First-principles data

crystal, space group, functional, bulk modulus [GPa]
Co3Ni, I4/mmm, r2SCAN, 216
Mn2Fe5, P-1, r2SCAN, 122
monoclinic TlCuFe2Se2S2, "P2, monoclinic", r2SCAN, 22
orthorhombic FeSi2P3, "Imm2, orthorhombic", PBEsol, 104